DFT results

| Formula | Symmetry | System | Functional | Remark | Result |
|---|---|---|---|---|---|
| Ga6TeS5 | - | sheet | HSE06@PBE | doubtful | conduction band minimum below the vacuum level 3.7 eV |
| rocksalt table salt | - | (110) surface, 12.1 Å thick film | GGA-PBE | - | mean nearest-neighbour distance 2.765 Å; extent of the slab's atomic coordinates along the surface normal 10.10 Å; shortest nearest-neighbor distance 2.712 Å |
| NaMoSO | R3m | (11-20) surface, 6.1 Å film | AM05 | doubtful: so small a gap may close between the k-points | calculated energy gap 0.0 eV |
| AuZn | P63/mmc | (10-10) surface, 13.6 Å film | RPBE | doubtful: it includes the strain energy of another functional's geometry | E_surf 0.5 J m⁻² |